Computed values

- third TS of H$_{2}$PO$_{4}$⁻-induced Si–N bond scission in aqueous Si(NHSiH$_{3}$)F$_{2}$-NHSiH$_{3}$ (a molecular model of silicon nitride), 3 further explicit waters, etchant at 1 mol/L, associative path; at this point: Si-N breaks: ωB97M-V/SMD//B3LYP-D4 Wiberg bond order between the central Si and the leaving N 0.12, intrinsic atomic orbital partial charge on the central silicon atom 1.97 e, intrinsic atomic orbital (IAO) charge of the departing nitrogen -1.01 e
- the fourth transition state in the aqueous cleavage of the Si-N bond of SiF2-NH in the ring SiF2NH(SiH2NH) (a cluster model of silicon nitride) by H3PO4, 3 further explicit waters, etchant at 1 mol/L, associative path; at this point: Si-O forms: ωB97M-V/SMD//B3LYP-D4 Wiberg bond order between the central Si and the leaving N 0.41, intrinsic atomic orbital partial charge on the central silicon atom 1.93 e, intrinsic atomic orbital (IAO) charge of the departing nitrogen -0.96 e, bond order (Wiberg) of the nascent Si–O bond 0.07
- first transition state in the aqueous cleavage of the Si-N bond of SiF2-NH in the ring SiF2NH(SiH2NH)3 (a cluster model of silicon nitride) by water (helped by H3PO4), 3 further explicit waters, etchant at 1 mol/L, associative path; at this point: Si-O forms: ωB97M-V/SMD//B3LYP-D4 Wiberg bond order between the central Si and the leaving N 0.78, intrinsic atomic orbital partial charge on the central silicon atom 1.89 e, intrinsic atomic orbital (IAO) charge of the departing nitrogen -1.18 e, bond order (Wiberg) of the nascent Si–O bond 0.19
- the second intermediate in the aqueous cleavage of the Si-N bond of SiF3-N(SiH3)2 (a cluster model of silicon nitride) by OH⁻, 6 further explicit waters, etchant at 1 mol/L, associative path; at this point: adduct: ωB97M-V/SMD//B3LYP-D4 Wiberg bond order between the central Si and the leaving N 0.58, intrinsic atomic orbital partial charge on the central silicon atom 1.89 e, intrinsic atomic orbital (IAO) charge of the departing nitrogen -1.33 e
- TS2 (aqueous Si–N cleavage by HF$_{2}$⁻, Si(OH)$_{3}$-N(CH$_{3}$)SiH$_{3}$ cluster model of SiCN), 3 further explicit waters, etchant at 1 mol/L, associative path; at this point: Si-N breaks: ωB97M-V/SMD//B3LYP-D4 Wiberg bond order between the central Si and the leaving N 0.22, intrinsic atomic orbital partial charge on the central silicon atom 1.93 e, intrinsic atomic orbital (IAO) charge of the departing nitrogen -0.82 e
- TS4 of Si-N bond breaking in Si(NH$_{2}$)$_{2}$(OH)-NHSiH$_{3}$ (SiN_x cluster model) by HF in water, 6 further explicit waters, etchant at 1 mol/L, associative path; at this point: Si-F forms: ωB97M-V/SMD//B3LYP-D4 Wiberg bond order between the central Si and the leaving N 0.72, intrinsic atomic orbital partial charge on the central silicon atom 1.80 e, intrinsic atomic orbital (IAO) charge of the departing nitrogen -1.21 e, bond order (Wiberg) of the nascent Si–F bond 0.12
- second transition structure along the aqueous reaction pathway for water-induced Si–N scission in SiCN modeled as a SiF$_{3}$-NHCH$_{3}$ cluster, 3 further explicit waters, in pure water, associative path; at this point: H transfer: ωB97M-V/SMD//B3LYP-D4 (remark: a structure keeps a stray imaginary mode) Wiberg bond order between the central Si and the leaving N 0.74, intrinsic atomic orbital partial charge on the central silicon atom 1.96 e, intrinsic atomic orbital (IAO) charge of the departing nitrogen -0.86 e
- second intermediate in the aqueous cleavage of the Si-N bond of Si(CH3)(NH2)2-NHSiH3 (a cluster model of SiCN) by HF with HCl, 3 further explicit waters, etchant at 1 mol/L, its parts already together, associative path; at this point: adduct: ωB97M-V/SMD//B3LYP-D4 Wiberg bond order between the central Si and the leaving N 0.70, intrinsic atomic orbital partial charge on the central silicon atom 1.71 e, intrinsic atomic orbital (IAO) charge of the departing nitrogen -1.14 e, Wiberg bond order of the new Si–F bond 0.47
- the third transition state in the aqueous cleavage of the Si-N bond of Si(CH3)(NH2)2-NHSiH3 (a cluster model of SiCN) by H3PO4 with H3O⁺, 3 further explicit waters, etchant at 1 mol/L, its parts already together, associative path; at this point: Si-N breaks: ωB97M-V/SMD//B3LYP-D4 Wiberg bond order between the central Si and the leaving N 0.05, intrinsic atomic orbital partial charge on the central silicon atom 1.78 e, intrinsic atomic orbital (IAO) charge of the departing nitrogen -1.03 e
- fifth transition state in the aqueous cleavage of the Si-N bond of SiF3-NHCH3 (a cluster model of SiCN) by water (helped by H3PO4), 3 further explicit waters, etchant at 1 mol/L, associative path; at this point: Si-N breaks: ωB97M-V/SMD//B3LYP-D4 Wiberg bond order between the central Si and the leaving N 0.10, intrinsic atomic orbital partial charge on the central silicon atom 2.09 e, intrinsic atomic orbital (IAO) charge of the departing nitrogen -0.68 e
- third transition state in the aqueous cleavage of the Si-N bond of Si(OSiH3)2(NH2)-NHSiH3 (a cluster model of silicon oxynitride) by H3PO4 with H3O⁺, 3 further explicit waters, etchant at 1 mol/L, its parts already together, associative path; at this point: Si-N breaks: ωB97M-V/SMD//B3LYP-D4 Wiberg bond order between the central Si and the leaving N 0.14, intrinsic atomic orbital partial charge on the central silicon atom 1.91 e, intrinsic atomic orbital (IAO) charge of the departing nitrogen -0.98 e
- fourth transition state (TS4) of OH⁻ attack on the Si-N bond of the silicon nitride model cluster Si(NH$_{2}$)(OH)$_{2}$-NH$_{2}$ in water, 3 further explicit waters, etchant at 1 mol/L, associative path; at this point: Si-N breaks: ωB97M-V/SMD//B3LYP-D4 Wiberg bond order between the central Si and the leaving N 0.22, intrinsic atomic orbital partial charge on the central silicon atom 1.80 e, intrinsic atomic orbital (IAO) charge of the departing nitrogen -0.79 e